DFT results

[r2SCAN] monoclinic BaSn₂O₅ (C2/m, monoclinic): density = 6.361 g cm⁻³, average nearest-neighbor distance = 2.098 Å, cell parameter a = 17.97 Å, unit cell dimension b = 4.090 Å, unit-cell parameter c = 9.862 Å, angle β between the conventional lattice vectors a and c = 100.6 °
[r2SCAN] ZrRuFeSi (F-43m): density = 8.260 g cm⁻³, average nearest-neighbor distance = 2.622 Å, cell parameter a = 6.056 Å, mean distance d_avg of the 8 nearest atoms from the Si site = 2.622 Å
[r2SCAN] rhombohedral Ga₄Sb₃As₇ (R3, rhombohedral): density = 5.311 g cm⁻³, average nearest-neighbor distance = 2.496 Å, cell parameter a = 10.46 Å, unit-cell parameter c = 11.58 Å, mean distance d_avg of the 4 nearest atoms from the Sb site = 2.801 Å
[PBEsol] rocksalt LaSb: density = 6.442 g cm⁻³, average nearest-neighbor distance = 3.227 Å, cell parameter a = 6.453 Å, mean distance d_avg of the 6 nearest atoms from the La site = 3.227 Å; vs experiment: a = 6.48 Å (NaCl type (B1))
[r2SCAN] monoclinic MgCdHg₄P₄ (C2/m, monoclinic): density = 7.975 g cm⁻³, average nearest-neighbor distance = 2.578 Å, cell parameter a = 15.82 Å, unit cell dimension b = 4.035 Å, unit-cell parameter c = 7.698 Å, angle β between the conventional lattice vectors a and c = 115.8 °
[r2SCAN] rhombohedral MgCdTe₂ (R3m, rhombohedral): density = 4.720 g cm⁻³, average nearest-neighbor distance = 2.808 Å, cell parameter a = 4.607 Å, unit-cell parameter c = 22.50 Å, mean distance d_avg of the 4 nearest atoms from the Mg site = 2.800 Å
[r2SCAN] monoclinic VWO₅ (Cm, monoclinic): density = 5.791 g cm⁻³, average nearest-neighbor distance = 1.783 Å, cell parameter a = 12.09 Å, unit cell dimension b = 3.798 Å, unit-cell parameter c = 3.934 Å, angle β between the conventional lattice vectors a and c = 90.56 °
[r2SCAN] orthorhombic AlNb₂Mo (Immm, orthorhombic): density = 7.608 g cm⁻³, average nearest-neighbor distance = 2.709 Å, cell parameter a = 3.374 Å, unit cell dimension b = 4.518 Å, unit-cell parameter c = 8.840 Å, mean distance d_avg of the 14 nearest atoms from the Al site = 2.990 Å
[r2SCAN] monoclinic Sr₄MgZn₃Ge₄ (C2/m, monoclinic): density = 4.739 g cm⁻³, average nearest-neighbor distance = 2.802 Å, cell parameter a = 15.29 Å, unit cell dimension b = 8.835 Å, unit-cell parameter c = 11.76 Å, angle β between the conventional lattice vectors a and c = 130.5 °
[PBEsol] Pb3ZnSe3Te (Pmm2): density = 6.162 g cm⁻³, average nearest-neighbor distance = 2.774 Å, cell parameter a = 4.275 Å, unit cell dimension b = 4.830 Å, unit-cell parameter c = 13.72 Å, mean distance d_avg of the 4 nearest atoms from the Pb site = 2.951 Å
[PBEsol] tetragonal CoRu₂Fe (P4/mmm, tetragonal): density = 11.24 g cm⁻³, average nearest-neighbor distance = 2.541 Å, cell parameter a = 2.556 Å, unit-cell parameter c = 7.169 Å, mean distance d_avg of the 12 nearest atoms from the Fe site = 2.544 Å
[r2SCAN+D3(BJ)] triclinic PtPdSe₃S (P1, triclinic): density = 7.304 g cm⁻³, average nearest-neighbor distance = 2.445 Å, cell parameter a = 6.023 Å, unit cell dimension b = 7.277 Å, unit-cell parameter c = 7.280 Å